Formula  System  Functional  Remark  ETS − E(gas-phase reactant) [eV]
reaction Mo((CH3)3CN)2(N(CH3)2)2* → Mo((CH3)3CN)2(CH3NCH2)(N(CH3)2)* + H* on Mo(321) precovered with 16.2 B per nm²  1.67 nm² surface supercell  r²SCAN+rVV10//rev-vdW-DF2  the same calculation in rev-vdW-DF2 missed its lab check on clean surfaces' barriers; the barrier may be far too high, as the path may not begin at the reactant's lowest pose; only an estimate, as no saddle converged  -2.73
dissociation of adsorbed CH3CH2I into adsorbed C2H5 and I on PF3-precovered Rh(111) (3.0 PF3 per nm²)  1.01 nm² surface supercell  r²SCAN+rVV10//rev-vdW-DF2  the same calculation in rev-vdW-DF2 missed its lab check on clean surfaces' barriers; any barrier to entering the layer is left out; the slab's lower magnetic state isn't used  -1.10
the reaction N2H4* → NH2NH* + H* on Ru(0001) precovered with 1.9 (MeCp) per nm²  1.59 nm² cell  RPBE//rev-vdW-DF2  any barrier to entering the layer is left out  0.56
HCHO(ad) → CH2(ad) + O(ad) on EtCp/Ir(111) (EtCp precoverage 1.9 × 10¹⁴ cm⁻²)  1.61 nm² surface supercell  optB88-vdW//rev-vdW-DF2  the same calculation in rev-vdW-DF2 missed its lab check on clean surfaces' barriers; any barrier to entering the layer is left out  -0.04